When the reactant complex of the gas-phase oxidative addition Ir(C2H4)Cp + NH3 → IrH(C2H4)(NH2)Cp (singlet spin state) is calculated with PW6B95-D3(BJ)//ωB97X-D3(BJ) (remark: not checked against measurements), the 298 K enthalpy referenced to the isolated reactants is -111.9 kJ/mol.
When the post-reactive complex for TaF₅ + AlCl₃ → TaClF₄ + AlCl₂F (ligand exchange, gas phase) (singlet spin state) is calculated with PBE0-D3(BJ)//ωB97X-D3(BJ) (remark: not checked against measurements), the 298 K enthalpy referenced to the isolated reactants is -132.8 kJ/mol.
We ran PBE0-D3(BJ)//ωB97X-D3(BJ) on the reactant complex of the gas-phase abstraction Cu(acac)2 + CH3 → Cu(CH3C(O)CHC(CH2)O)(acac) + CH4 (triplet; acac: acetylacetonate) (remark: not checked against measurements) and found that its 298 K enthalpy referenced to the isolated reactants is -16.1 kJ/mol.
We ran PW6B95-D3(BJ)//ωB97X-D3(BJ) on the reactant complex of the gas-phase silylation RuCl2(CO)3 + SiH4 → Ru(SiH3)Cl(CO)3 + HCl (singlet) (remark: not checked against measurements) and found that its 298 K enthalpy referenced to the isolated reactants is -59.2 kJ/mol.
When an intermediate of the gas-phase ligand exchange Ni(CH2CHCH2)Cp + AlCl3 → NiCpCl + Al(CH2CHCH2)Cl2 (singlet, with both the old and the new bonds) is calculated with PBE0-D3(BJ)//ωB97X-D3(BJ) (remark: not checked against measurements; spin-contaminated), the 298 K enthalpy referenced to the isolated reactants is -92.2 kJ/mol.
We ran PBE0-D3(BJ)//ωB97X-D3(BJ) on a ligand-transfer intermediate in the gas-phase reaction ZrCl₄ + AlH₃ → ZrHCl₃ + AlH₂Cl (singlet, both breaking and forming bonds present) (remark: not checked against measurements) and found that its 298 K enthalpy referenced to the isolated reactants is -107.6 kJ/mol.
We ran ωB97M-V//ωB97X-D3(BJ) on the post-reactive complex for WF₆ + BH₃ → WHF₅ + BH₂F (ligand exchange, gas phase) (singlet spin state) (remark: not checked against measurements) and found that its 298 K enthalpy referenced to the isolated reactants is -25.9 kJ/mol.
We ran PW6B95-D3(BJ)//ωB97X-D3(BJ) on the product complex (PC) for the abstraction RuF₅(g) + SiCl₃(g) → RuF₄(g) + SiCl₃F(g) (quintet) (remark: not checked against measurements) and found that its 298 K enthalpy referenced to the isolated reactants is -416.8 kJ/mol.
When the product complex of the gas-phase ligand exchange TaF5 + Al(N(CH3)2)3 → Ta(N(CH3)2)F4 + Al(N(CH3)2)2F (singlet) is calculated with PBE0-D3(BJ)//ωB97X-D3(BJ) (remark: not checked against measurements), the 298 K enthalpy referenced to the isolated reactants is -239.9 kJ/mol.
When the reactant complex (RC) of the protolysis ScBr₃(g) + N₂H₄(g) → Sc(NH₂NH)Br₂(g) + HBr(g) (singlet spin state) is calculated with PW6B95-D3(BJ)//ωB97X-D3(BJ) (remark: not checked against measurements), the 298 K enthalpy referenced to the isolated reactants is -155.5 kJ/mol.
When a ligand-transfer intermediate in the gas-phase reaction NbF₅ + AlH(CH₃)₂ → NbHF₄ + Al(CH₃)₂F (singlet, both breaking and forming bonds present) is calculated with PBE0-D3(BJ)//ωB97X-D3(BJ) (remark: not checked against measurements), the 298 K enthalpy referenced to the isolated reactants is -131.0 kJ/mol.
We ran PW6B95-D3(BJ)//ωB97X-D3(BJ) on the product complex of the gas-phase abstraction Ni(acac)2 + OH → Ni(CH3C(O)CHC(CH2)O)(acac) + H2O (quartet; acac: acetylacetonate) (remark: not checked against measurements; a ground state's spin is unsure) and found that its 298 K enthalpy referenced to the isolated reactants is -143.4 kJ/mol.
When the reactant-complex minimum on the gas-phase potential energy surface for HN(CH₃)₂ + cyclo[OSiH₂OSiH₂OSiH₂] → CH₃N(CH₃)SiH₂OSiH₂OSiH₂OH (singlet; second reactant: a molecular model of a siloxane ring of three Si; surface modeled: silica) is calculated with PW6B95-D3(BJ)//ωB97X-D3(BJ) (remark: not checked against measurements), the 298 K enthalpy referenced to the isolated reactants is -30.7 kJ/mol.
When the post-reactive complex for CH₃CH₂SH + Si(O)(OSiH₃)₃ → CH₃CHSH + Si(OH)(OSiH₃)₃ (gas phase) (doublet; second reactant: a molecular model of a non-bridging oxygen, which is an Si-O radical; surface modeled: silica) is calculated with PBE0-D3(BJ)//ωB97X-D3(BJ) (remark: not checked against measurements), the 298 K enthalpy referenced to the isolated reactants is -148.1 kJ/mol.
When the post-reactive complex for MoF₅ + BH₃ → MoHF₄ + BH₂F (ligand exchange, gas phase) (2S+1 = 2) is calculated with r²SCAN-D4//ωB97X-D3(BJ) (remark: not checked against measurements), the 298 K enthalpy referenced to the isolated reactants is -82.2 kJ/mol.
We ran ωB97M-V//ωB97X-D3(BJ) on the initial complex formed by RhCl₃ and SiH₄ en route to Rh(SiH₃)Cl₂ and HCl via gas-phase silylation (singlet spin state) (remark: not checked against measurements; a ground state's spin is unsure) and found that its 298 K enthalpy referenced to the isolated reactants is -74.7 kJ/mol.